Formula & Case & Functional & Remark & Nuclear quadrupole coupling constant C_Q of ²H [MHz] & EFG asymmetry parameter η \\
\hline
amorphous In-Ga-Zn oxide (In:Ga:Zn = 3:2:1) & H atom (neighbours In at 1.86 Å (which has 4 O), In at 2.17 Å (5 O); nearest O at 2.39 and 2.51 Å) at interstitial H (charge -1; as H on metal; nearest metals In at 1.9 Å, In at 2.2 Å, In at 2.7 Å, In at 2.8 Å and Ga at 2.9 Å) & LAK on r²SCAN geometries & such values missed their lab check, which had only other elements; a learned potential made the glass; usually not the lowest form at this charge & 0.042 & 0.40 \\
amorphous oxide with a metal composition of In:Ga:Zn = 2:3:1 & H atom (of a hydroxyl; nearest O at 0.968 and 2.14 Å; its O has Zn at 2.05 Å (which has 4 O), In at 2.16 Å (4 O)) at interstitial H (charge -1; as a hydroxyl; nearest metals Zn at 2.4 Å, Zn at 2.5 Å, In at 2.6 Å, Ga at 2.9 Å and Ga at 3.3 Å) & LAK on r²SCAN geometries & such values missed their lab check, which had only other elements; a learned potential made the glass; metals trap two of the electrons, and in HSE06 such forms are almost never as stable as charge +1; includes a lasting rearrangement of the glass & 0.294 & 0.01 \\
amorphous oxide with a metal composition of In:Ga:Zn = 1:2:1 & H atom (neighbours Ga at 1.66 Å (which has 4 O), Zn at 1.78 Å (3 O); nearest O at 2.89 and 2.92 Å) at an O vacancy holding one H (charge +1; as H on metal; the missing O was bonded to 1 In, 1 Ga and 1 Zn; nearest metals Zn at 2.0 Å, Ga at 2.0 Å, In at 2.9 Å, Ga at 3.1 Å and Ga at 3.2 Å) & r²SCAN & such values missed their lab check, which had only other elements; a learned potential made the glass & 0.066 & 0.27 \\
non-crystalline Ga-Zn oxide of metal composition Ga:Zn = 1:5 & H atom (of a hydroxyl; nearest O at 0.983 and 1.89 Å; its O has Zn at 1.95 Å (which has 4 O), Zn at 2.00 Å (4 O)) at interstitial H (charge +1; as a hydroxyl; nearest metals Zn at 2.4 Å, Zn at 2.6 Å, Zn at 3.1 Å, Ga at 3.1 Å and Zn at 3.1 Å) & HSE06 on r²SCAN geometries & such values missed their lab check, which had only other elements; a learned potential made the glass & 0.241 & 0.09 \\
non-crystalline In-Zn oxide of metal composition In:Zn = 2:1 & H atom (of a hydroxyl; nearest O at 0.976 and 1.93 Å; its O has Zn at 2.00 Å (which has 4 O), Zn at 2.08 Å (5 O), In at 2.30 Å (6 O)) at interstitial H (charge -1; as a hydroxyl; nearest metals Zn at 2.4 Å, Zn at 2.5 Å, In at 2.7 Å, In at 2.8 Å and In at 3.0 Å) & r²SCAN & such values missed their lab check, which had only other elements; a learned potential made the glass; metals trap two of the electrons, and in HSE06 such forms are almost never as stable as charge +1; includes a lasting rearrangement of the glass & 0.259 & 0.03 \\
non-crystalline In-Ga oxide of metal composition In:Ga = 1:5 & H atom (of a hydroxyl; nearest O at 1.018 and 1.58 Å; its O has Ga at 1.89 Å (which has 4 O), Ga at 1.90 Å (4 O)) at interstitial H (charge +1; as a hydroxyl; nearest metals Ga at 2.3 Å, Ga at 2.5 Å, Ga at 2.6 Å, Ga at 3.0 Å and Ga at 3.2 Å) & r²SCAN & such values missed their lab check, which had only other elements; a learned potential made the glass & 0.157 & 0.17 \\
non-crystalline Ga-Zn oxide of metal composition Ga:Zn = 5:1 & H atom (of a hydroxyl; nearest O at 0.967 and 2.42 Å; its O has Ga at 2.01 Å (which has 5 O), Ga at 2.11 Å (5 O), Zn at 2.19 Å (4 O)) at interstitial H (charge -1; as a hydroxyl; nearest metals Ga at 2.5 Å, Zn at 2.6 Å, Ga at 2.7 Å, Zn at 2.8 Å and Ga at 3.0 Å) & r²SCAN & such values missed their lab check, which had only other elements; a learned potential made the glass; metals trap two of the electrons & 0.295 & 0.01 \\
amorphous oxide with a metal composition of In:Ga:Zn = 2:1:3 & H atom (neighbours In at 1.79 Å (which has 4 O), Zn at 1.84 Å (3 O); nearest O at 2.52 and 2.52 Å) at an O vacancy holding one H (charge -1; as H on metal; the missing O was bonded to 2 In and 2 Zn; nearest metals Zn at 1.7 Å, In at 1.8 Å, Zn at 2.0 Å, In at 2.4 Å and In at 3.5 Å) & r²SCAN & such values missed their lab check, which had only other elements; a learned potential made the glass; it may ionize in a larger cell; metals trap two of the electrons, and in HSE06 such forms are almost never as stable as charge +1 & 0.056 & 0.45 \\
amorphous In-Zn oxide (In:Zn = 1:1) & H atom (of a hydroxyl; nearest O at 1.020 and 1.58 Å; its O has In at 2.20 Å (which has 6 O), In at 2.22 Å (6 O), In at 2.37 Å (6 O)) at interstitial H (charge -1; as a hydroxyl; nearest metals In at 2.5 Å, In at 2.5 Å, In at 2.7 Å, Zn at 2.8 Å and In at 2.9 Å) & r²SCAN & such values missed their lab check, which had only other elements; a learned potential made the glass; it may ionize in a larger cell; metals trap two of the electrons, and in HSE06 such forms are almost never as stable as charge +1 & 0.152 & 0.01 \\
amorphous oxide with a metal composition of In:Ga:Zn = 1:4:1 & H atom (neighbours Ga at 1.57 Å (which has 3 O), Zn at 2.23 Å (2 O); nearest O at 2.60 and 2.63 Å) at an O vacancy holding one H (charge -1; as H on metal; the missing O was bonded to 2 Ga and 1 Zn; nearest metals Zn at 1.6 Å, Ga at 1.7 Å, Ga at 1.9 Å, Ga at 3.2 Å and Ga at 3.2 Å) & r²SCAN & such values missed their lab check, which had only other elements; a learned potential made the glass; metals trap two of the electrons, and in HSE06 such forms are almost never as stable as charge +1 & 0.071 & 0.08 \\
non-crystalline Ga-Zn oxide of metal composition Ga:Zn = 1:2 & H atom (of a hydroxyl; nearest O at 0.970 and 2.91 Å; its O has Ga at 2.02 Å (which has 4 O), Zn at 2.03 Å (4 O), Zn at 2.24 Å (5 O); H at 1.88 Å) at an O vacancy holding two H (charge +2; as one H on metal and a hydroxyl; the missing O was bonded to 1 Ga and 3 Zn; nearest metals Ga at 1.7 Å, Zn at 2.3 Å, Zn at 2.8 Å, Zn at 3.0 Å and Zn at 3.4 Å) & HSE06 on r²SCAN geometries & such values missed their lab check, which had only other elements; a learned potential made the glass & 0.290 & 0.02 \\
amorphous In-Ga-Zn oxide (In:Ga:Zn = 1:3:6) & H atom (neighbours Zn at 1.64 Å (which has 3 O), Zn at 1.68 Å (3 O); nearest O at 2.86 and 2.88 Å) at an O vacancy holding two H (charge +2; as one H on metal and a hydroxyl; the missing O was bonded to 4 Zn; nearest metals Zn at 1.8 Å, Zn at 2.1 Å, Zn at 2.7 Å, Zn at 2.9 Å and Ga at 3.5 Å) & LAK on r²SCAN geometries & such values missed their lab check, which had only other elements; a learned potential made the glass & 0.067 & 0.42 \\